Simulation summary

transition-state theory on optB88-vdW//r2SCAN+rVV10 predicts that acetic acid adsorbed on OH-terminated disordered RuO2 layer on Ru(0001) at 3.8 OH/nm², modelling native ruthenium oxide (at a gas pressure of 10 Pa, in a 1.57 nm² simulation cell) (remark: not checked against measurements; its electronic state is in doubt; one patch of a glass that a learned potential made) has a log10 of the equilibrium fractional coverage by the intact molecule, ignoring reactions (250 °C) of -1.0.
transition-state theory on rev-vdW-DF2//r2SCAN+rVV10 predicts that bis(ethylbenzene)molybdenum adsorbed on a full inhibitor layer of (dimethylamino)trimethylsilane (bound by SiMe3(NMe2) + H* → SiC3H9* + C2H7N; 2.7 per nm²), less one molecule per cell, on amorphous Al2O3 surface with an OH density of 7.2 nm⁻² (at a gas pressure of 10 Pa, in a 1.11 nm² simulation cell) (remark: not checked against measurements; crowded by its periodic images; one patch of a glass that a learned potential made; the slab has a lower form; with estimated vibrations) has a log10 of the equilibrium fractional coverage by the intact molecule, ignoring reactions (250 °C) of -7.4.
transition-state theory on rev-vdW-DF2//r2SCAN+rVV10 gives H2 adsorbed on a full inhibitor layer of ethanethiol (bound by EtSH → C2H5S* + ½ H2; 6.3 per nm²) on bare Ru(0001) (1.57 nm² cell, gas at 10 Pa) (remark: r2SCAN+rVV10 missed its lab check on layers' densities and losses) a log10 of the equilibrium fractional coverage by the intact molecule, ignoring reactions (250 °C) of -6.5.
transition-state theory on r2SCAN+rVV10 gives tris(acetylacetonato)iridium adsorbed on a full inhibitor layer of (dimethylamino)trimethylsilane (bound by SiMe3(NMe2) + H* → SiC3H9* + C2H7N; 0.7 per nm²) on methylated amorphous SiO2 as a model for SiOCH, with 2.8 Si–CH3 nm⁻² and 1.4 OH nm⁻² (at a gas pressure of 10 Pa, in a 1.45 nm² simulation cell) (remark: not checked against measurements; crowded by its periodic images; one patch of a glass that a learned potential made; the slab may have a lower form; with estimated vibrations) a log10 of the equilibrium fractional coverage by the intact molecule, ignoring reactions (250 °C) of -6.5.
transition-state theory on r2SCAN+rVV10 predicts that bis(tert-butylimido)bis(dimethylamido)molybdenum adsorbed on a full inhibitor layer of butanethiol (bound by BuSH → C4H9S* + ½ H2; 5.6 per nm²) on bare (100) face of TiN (at a gas pressure of 10 Pa, in a 1.78 nm² simulation cell) (remark: not checked against measurements; the reference layer relaxed to a lower form; with estimated vibrations) has a log10 of the equilibrium fractional coverage by the intact molecule, ignoring reactions (250 °C) of -11.0.
transition-state theory on HSE06-D3(BJ)//r2SCAN+rVV10 predicts that butanal adsorbed on β-Si3N4(0001) with 6.0 OH and 6.0 NH per nm² (1.50 nm² cell, gas at 10 Pa) (remark: not checked against measurements; the slab has a lower form) has a log10 of the equilibrium fractional coverage by the intact molecule, ignoring reactions (250 °C) of -6.2.
transition-state theory on optB88-vdW//r2SCAN+rVV10 gives 2,2,6,6-tetramethyl-3,5-heptanedione (enol) adsorbed on bare W(110) (1.48 nm² cell, gas at 10 Pa) (remark: not checked against measurements) a log10 of the equilibrium fractional coverage by the intact molecule, ignoring reactions (250 °C) of 0.0.
transition-state theory on optB88-vdW//r2SCAN+rVV10 gives HfCl4 adsorbed on a full inhibitor layer of (dimethylamino)trimethylsilane (bound by SiMe3(NMe2) + H* → SiC3H9* + C2H7N; 3.9 per nm²) on amorphous Ta2O5 surface with an OH density of 4.7 nm⁻² (at a gas pressure of 10 Pa, in a 1.27 nm² simulation cell) (remark: not checked against measurements; one patch of a glass that a learned potential made; the slab has a lower form; with estimated vibrations) a log10 of the equilibrium fractional coverage by the intact molecule, ignoring reactions (250 °C) of -7.7.
transition-state theory on r2SCAN+rVV10 predicts that MoO2Cl2 adsorbed on a full inhibitor layer of acetic acid (bound by AcOH → C2H3O2* + ½ H2; 6.8 per nm²), less one molecule per cell, on clean Co(0001) surface (at a gas pressure of 10 Pa, in a 1.47 nm² simulation cell) (remark: not checked against measurements; the inhibitors move aside, over an unknown barrier; with estimated vibrations) has a log10 of the equilibrium fractional coverage by the intact molecule, ignoring reactions (400 °C) of -1.4.
transition-state theory on optB88-vdW//r2SCAN+rVV10 predicts that HfCl4 adsorbed on a full inhibitor layer of acetic acid (bound by AcOH + OH* → C2H3O2* + H2O; 6.7 per nm²) on amorphous HfO2 surface with an OH density of 6.7 nm⁻² (at a gas pressure of 10 Pa, in a 1.19 nm² simulation cell) (remark: not checked against measurements; one patch of a glass that a learned potential made; with estimated vibrations) has a log10 of the equilibrium fractional coverage by the intact molecule, ignoring reactions (250 °C) of -0.7.
transition-state theory on optB88-vdW//r2SCAN+rVV10 predicts that (dimethylamino)trimethylsilane adsorbed on molybdenum (110) surface with an ordered (2×1) oxygen adlayer in three-fold hollows at half-monolayer coverage (at a gas pressure of 10 Pa, in a 1.12 nm² simulation cell) (remark: not checked against measurements) has a log10 of the equilibrium fractional coverage by the intact molecule, ignoring reactions (250 °C) of -7.2.
transition-state theory on rev-vdW-DF2//r2SCAN+rVV10 predicts that MoO2Cl2 adsorbed on a full inhibitor layer of (dimethylamino)trimethylsilane (bound by SiMe3(NMe2) + H* → SiC3H9* + C2H7N; 3.4 per nm²), less one molecule per cell, on amorphous TiO2 with 4.1 OH per nm² (1.46 nm² cell, gas at 10 Pa) (remark: not checked against measurements; one patch of a glass that a learned potential made; with estimated vibrations) has a log10 of the equilibrium fractional coverage by the intact molecule, ignoring reactions (400 °C) of -9.7.
transition-state theory on rev-vdW-DF2//r2SCAN+rVV10 gives HfCl4 adsorbed on amorphous MoO3 with 4.1 OH/nm² (model of the native oxide on Mo) (at a gas pressure of 10 Pa, in a 1.46 nm² simulation cell) (remark: not checked against measurements; one patch of a glass that a learned potential made) a log10 of the equilibrium fractional coverage by the intact molecule, ignoring reactions (250 °C) of -6.2.
transition-state theory on rev-vdW-DF2//r2SCAN+rVV10 gives tetrakis(dimethylamido)hafnium adsorbed on a full inhibitor layer of hexanethiol (bound by HexSH → C6H13S* + ½ H2; 6.1 per nm²) on bare Cu(111) (1.48 nm² cell, gas at 10 Pa) (remark: not checked against measurements; with estimated vibrations) a log10 of the equilibrium fractional coverage by the intact molecule, ignoring reactions (250 °C) of -12.3.
transition-state theory on rev-vdW-DF2//r2SCAN+rVV10 predicts that dimethylbis(methylcyclopentadienyl)hafnium adsorbed on AlN(0001) slab in which three of every four top aluminum atoms carry NH2 and the fourth carries NH3 (at a gas pressure of 10 Pa, in a 1.00 nm² simulation cell) (remark: not checked against measurements; the polar slab has an unscreened field) has a log10 of the equilibrium fractional coverage by the intact molecule, ignoring reactions (250 °C) of -8.1.
transition-state theory on HSE06-D3(BJ)//r2SCAN+rVV10 predicts that bis(acetylacetonato)dicarbonylruthenium adsorbed on a-WO3 with 4.1 OH/nm² (W native oxide model) (at a gas pressure of 10 Pa, in a 1.46 nm² simulation cell) (remark: not checked against measurements; one patch of a glass that a learned potential made) has a log10 of the equilibrium fractional coverage by the intact molecule, ignoring reactions (250 °C) of -5.1.
transition-state theory on r2SCAN+rVV10 gives MoCl5 adsorbed on bare Ir(111) (1.02 nm² cell, gas at 10 Pa) a log10 of the equilibrium fractional coverage by the intact molecule, ignoring reactions (250 °C) of 0.0.